First-principles data

Ba2SnTiO6 (space group P4mm), started as Pm
functional: rigid-ion Morse (force field)
remark: doubtful
atomic volume: 13.4 Å3/atom

monoclinic AsB2InN2 (space group Cm, monoclinic), using the InB2N2P cell parameters
functional: SCAN
calculated energy band gap: 0.53 eV

GaAl3O6 (space group R-3)
functional: MACE-MPA-0+D3(BJ) (machine-learned potential)
VRH shear modulus G: 110.2 GPa
Young's modulus E in the Hill approximation: 276.5 GPa
c11: 439.1 GPa
c12: 138.0 GPa
c13: 74.71 GPa
c33: 287.9 GPa

cubic O2Zr
functional: PET-OMAD-S (machine-learned potential)
lowest optical phonon frequency at Γ (imaginary shown as negative): 241.7 cm-1

trigonal AsIn3NP (space group P3m1, trigonal)
functional: DFT-PBEsol
mean density of states in a window of roughly ±0.2 eV centred on E_F: 0.118 states/eV per atom

BaSrBi4O12 (space group P2/m)
functional: RPBE
electron band mass: 0.44 m_0

hexagonal LaZn5 (space group P6/mmm, hexagonal), (0001) in-plane biaxial strain of -2.4%
functional: DFT-PBEsol
lattice constant a: 5.225 Å
length of lattice vector c: 4.267 Å
density ρ: 7.667 g/cm^3
average nearest-neighbour interatomic distance: 2.680 Å
shortest Zn–neighbor distance in the first coordination shell: 2.612 Å
longest Zn bond length in the first coordination shell: 2.613 Å
experimental value: unstrained LaZn5 (D2d, P6/mmm): a = 5.416, c = 4.217 Å

orthorhombic NiWZr (space group Imma, orthorhombic), FM spin arrangement
functional: DFT-PBE
magnetic moment per atom: 0.08 μB per atom

α-As
functional: DFT-PBE
remark: without LO-TO splitting
ω_max(Γ): 244 cm-1
experimental value: highest zone-centre phonon = 257 cm⁻¹ (A1g mode, crystalline As, Raman spectroscopy)

orthorhombic ordered W0.5Mo0.5S3 (space group Amm2, orthorhombic)
functional: rVV10
atomic volume: 22.9 Å3/atom

orthorhombic MoN6Ti3V2 (space group Pmm2, orthorhombic)
functional: GFN1-xTB (tight binding)
remark: doubtful: it relaxed to a cell whose proportions differ from the given one's by over 8%; without LO-TO splitting
ω_max(Γ): 524 cm-1

tetragonal NbO8Si2Zr (space group I-4m2, tetragonal)
functional: MACE-MPA-0 (machine-learned potential)
c44: 89.25 GPa